DFT results

We ran RPBE//rev-vdW-DF2 on the reaction cyclo[C(CH2)CCCHCH(O)]* + O* → cyclo[C(CH)CCCHCH(O)]* + OH* on Ir(100) and found that its activation energy relative to the separately adsorbed reactants is 1.38 eV.
We ran r²SCAN+rVV10//rev-vdW-DF2 on the reaction RhCl(PF3)2* + Si* → Rh(PF3)2* + SiCl* on Rh(211) precovered with 4.5 Si per nm² (1.78 nm² cell) (remark: the same calculation in rev-vdW-DF2 missed its lab check on clean surfaces' barriers; a bond is so stretched that an adsorbate may be little more than its pieces; it may split as it lands; the slab's lower magnetic state isn't used) and found that its activation energy relative to the separately adsorbed reactants is 1.00 eV.
We ran optB88-vdW//rev-vdW-DF2 on the reaction TiBr4* + Al* → TiBr3* + AlBr* on Al-terminated γ-TiAl(110) precovered with 17.5 Al per nm² (1.37 nm² cell) (remark: the same calculation in rev-vdW-DF2 missed its lab check on clean surfaces' barriers) and found that its activation energy relative to the separately adsorbed reactants is 0.39 eV and its TS energy shift, covered minus clean surface, gas-referenced is 0.87 eV.
We ran optB88-vdW//rev-vdW-DF2 on the reaction N2H4* + Br* → NH2NH* + HBr* on Mo(321) precovered with 6.3 Br per nm² (1.11 nm² cell) (remark: the same calculation in rev-vdW-DF2 missed its lab check on clean surfaces' barriers; the layer rearranges into a higher form than its reference, and a lower one may exist) and found that its activation energy relative to the separately adsorbed reactants is 1.85 eV and its E_a of the reverse step, with the products adsorbed apart as the reference is 0.66 eV.